Computed values

Q: What does DFT (PBE) give for SnSi4Ge5 in Cm (+3.6% biaxial strain in the (010) plane)?
A: The longest distance from Ge to its first shell of neighbours is 2.729 Å and the strain normal to the (010) plane is -1.382 %.

Task: estimate the r2SCAN meta-GGA result for Pd4SiGe3 in Pm (at 10 GPa).
Answer: longest distance from Ge to its first shell of neighbours 2.815 Å and change in volume -5.845 %

Task: estimate the DFT (PBEsol) result for GePb5C5Sn in Cm (+1% biaxial strain in the (001) plane).
Answer: longest distance from Ge to its first shell of neighbours 2.630 Å and strain normal to the (001) plane -0.471 %

Task: estimate the DFT (PBEsol) result for SiGe in Pmma (-1.2% (100) biaxial strain).
Answer: longest distance from Ge to its first shell of neighbours 2.434 Å and strain normal to the (100) plane 0.634 %

Task: estimate the rev-vdW-DF2 result for Sn₃GeO₄ in P2₁ (-3% (010) biaxial strain).
Answer: longest distance from Ge to its first shell of neighbours 1.959 Å and strain normal to the (010) plane 0.432 %

Q: What does DFT (PBE) give for SiGeN₂O in Cc (ε_[100] = +2%, uniaxial)?
A: The longest distance from Ge to its first shell of neighbours is 1.850 Å and the mean transverse strain is -0.429 %.

Task: estimate the DFT (PBEsol) result for MnP-type PtGe in Pnma (-0.5% biaxial strain in the (001) plane).
Answer: longest distance from Ge to its first shell of neighbours 2.649 Å and strain normal to the (001) plane 0.570 %

Task: estimate the DFT (PBEsol) result for Ge₃Si₃N₈ in Pm (ε_[001] = -1%, uniaxial).
Answer: longest distance from Ge to its first shell of neighbours 1.874 Å and mean transverse strain 0.292 %

Q: What does DFT (PBE) give for Y₂GeSiO₇ in Cm (+1.5% (010) biaxial strain)?
A: The longest distance from Ge to its first shell of neighbours is 1.779 Å and the strain normal to the (010) plane is -1.593 %.

Q: What does DFT (PBE) give for GeO₂ in Cc (+1.5% (001) biaxial strain)?
A: The longest distance from Ge to its first shell of neighbours is 1.775 Å and the strain normal to the (001) plane is -0.602 %.

Task: estimate the r2SCAN meta-GGA result for GeSiCSn in Cm (under an applied pressure of 10 GPa).
Answer: longest distance from Ge to its first shell of neighbours 3.057 Å and change in volume -10.85 %

Task: estimate the r2SCAN meta-GGA result for SnGe in Imm2 (-1% (010) biaxial strain).
Answer: longest distance from Ge to its first shell of neighbours 2.648 Å and strain normal to the (010) plane 0.690 %

Q: What does rVV10 give for Ge₂SSe in Pmn2₁?
A: The longest distance from Ge to its first shell of neighbours is 2.631 Å.

Q: What does DFT (PBEsol) give for GeSi₅ in C2/m (+2.4% (100) biaxial strain)?
A: The longest distance from Ge to its first shell of neighbours is 2.435 Å and the strain normal to the (100) plane is -1.716 %.

Q: What does r2SCAN meta-GGA give for Sn₃Ge₂ in P4/mbm (ε_[110] = -0.5%, uniaxial) (remark: doubtful)?
A: The longest distance from Ge to its first shell of neighbours is 3.291 Å.

Task: estimate the r2SCAN meta-GGA result for SiGeP2O in P21 (+1.5% biaxial strain in the (010) plane).
Answer: longest distance from Ge to its first shell of neighbours 1.831 Å and strain normal to the (010) plane -0.175 %